Calculated properties

According to SevenNet-0 (machine-learned potential), CuInGe2O6 in R3 has a bulk modulus of 143 GPa. According to PBEsol, MgCd4S2Te3 in R3m has a bulk modulus of 45 GPa. At the PBEsol level, Mg3Pt2ZnGa3 in P-62m shows a bulk modulus of 94 GPa. According to PET-OMat-S (machine-learned potential), Ba3SSe2 in Immm has a bulk modulus of 37 GPa. At the PBEsol level, Sc3InGaN5 in Imm2 shows a bulk modulus of 205 GPa. At the PBEsol level, LiGaC in F-43m shows a bulk modulus of 129 GPa. According to PET-MAD-S 1.6 (machine-learned potential), YZrPSe in R3m has a bulk modulus of 91 GPa. At the PBEsol level, MgCd4S5 in R3m shows a bulk modulus of 60 GPa. According to r2SCAN, Y4SbAs3 in Pm-3m has a bulk modulus of 76 GPa. According to PET-OMat-S (machine-learned potential), BeZn5O6 in P31m has a bulk modulus of 137 GPa. At the SevenNet-l3i5 (machine-learned potential) level, Ba2MgCaSe4 in P2/m shows a bulk modulus of 42 GPa. According to rVV10, Ge2ScSbSe5 in R3m has a bulk modulus of 34 GPa. According to MACE-MPA-0 (machine-learned potential), TiNbSb in I4mm has a bulk modulus of 148 GPa. At the PBEsol level, Sn5SSe4 in C2/m shows a bulk modulus of 57 GPa. At the HSE06 level, AuPt2Zn in P4/mmm shows a bulk modulus of 193 GPa. At the r2SCAN+rVV10 level, InGeCrF6 in P3 (remark: doubtful) shows a bulk modulus of 21 GPa. At the rigid-ion Morse (force field) level, Ti2SnO6 in P-31m shows a bulk modulus of 211 GPa. According to PBEsol, CaGa2Se4 (calcium selenogallate) in I422 has a bulk modulus of 37 GPa. At the HISS level, Hf6N2O in P-31m shows a bulk modulus of 197 GPa. According to PET-OMat-S (machine-learned potential), Zn2N in Pnnm has a bulk modulus of 106 GPa. At the PBEsol level, ZrSc3In2Al2 in I4mm shows a bulk modulus of 84 GPa. At the HSE06 level, Ti2PtAl3 in R-3m shows a bulk modulus of 152 GPa. According to MACE-MPA-0 (machine-learned potential), Na2TlInBr4 in P2/m has a bulk modulus of 17 GPa. At the HSE06 level, Sr2SnAgN in P4/mmm shows a bulk modulus of 50 GPa.